Calculated properties

BiMnIn2S6 in P2_1/m, at 300 kelvin by r²SCAN+rVV10 -> lattice thermal conductivity (b) 2.2 W/(m K)
W3MoSe8 in P-6m2 by HSE06 + spin-orbit coupling -> undoped Seebeck coefficient (a, 900 K) -1 μV/K, undoped Seebeck coefficient (c, 600 K) -679 μV/K, undoped Seebeck coefficient (c, 900 K) -417 μV/K